Simulation summary

gallium(III) phosphide (GaP), O_P–V_Ga complex, charge 0, C3v symmetry, local vibrational mode: the highest of 2, 2-fold degenerate by r2SCAN -> isotope shift of the harmonic wavenumber (¹⁸O in place of ¹⁶O at the defect's O) -21.3 cm-1